Y2CoRu3Si4 (P-4m2), 99Ru Mössbauer spectrum / r2SCAN / ⟨δ⟩ relative to Ru metal -0.24 mm/s
Zr₅Ru₁₉P₁₂ (P-62m, No. 189), ruthenium-99 Mössbauer spectra / r2SCAN / ⟨δ⟩ relative to Ru metal -0.37 mm/s